{"compound": "alpha-cristobalite GeO₂", "space_group": "P4₁2₁2", "system": "Pt incorporated on the Ge sublattice, substituted fraction x = 1/8", "method": "r²SCAN", "substitution energy E_sub [eV]": 6.2}
{"compound": "cubic IrRuMnGe(110) slab", "space_group": "F4̄3m", "system": "6.3 Å thick film", "method": "PBEsol+DMFT", "maximum PM-phase persistent d-shell moment [Bohr magnetons]": 3.904, "maximum instantaneous local moment of a d shell [Bohr magnetons]": 4.009}
{"compound": "monoclinic HfBaAsPO₈", "space_group": "Cm", "method": "r²SCAN", "remark": "doubtful", "conduction-band effective mass [m₀]": 1.60}
{"compound": "KC", "space_group": "I41/acd", "system": "P substituting for C, 1 in 16", "method": "r2SCAN+D4", "substitution energy E_sub [eV]": 0.6}
{"compound": "orthorhombic GaO(010) slab", "space_group": "Immm", "system": "4.0 Å thick film", "method": "PBEsol", "specific surface energy [J/m^2]": 0.5}
{"compound": "tetragonal Zn₄TaZr₅", "space_group": "P4/mmm", "method": "r2SCAN+D3(BJ)", "mean atomic volume [Å^3/atom]": 19}
{"compound": "Sc4N2Te3", "space_group": "Pnma", "system": "Bi substituting for Te (4-fold site), 1 in 12", "method": "WC", "calculated largest energy gap near the Fermi level [eV]": 0.484, "calculated E_gap (HOMO-LUMO) [eV]": 0.000}
{"compound": "tetragonal CuAgHf₂", "space_group": "P4mm", "method": "MACE-MPA-0 (machine-learned potential)", "C44 [GPa]": 68.79, "isotropic Poisson ratio (VRH)": 0.308, "longitudinal sound speed in the polycrystalline material [km/s]": 4.083, "v_t (polycrystal) [km/s]": 2.149, "elastic Debye temperature θ_D [K]": 272.3}